Simulation summary

Sb at the Σ13 (431)[-111] STGB in bcc Mo, substituting on the most compressed Mo site, one solute atom per 1.01 nm² by DFT-r2SCAN (remark: this method missed its lab check) → segregation energy relative to a substitutional site in bulk Mo (negative = favorable segregation) -0.43 eV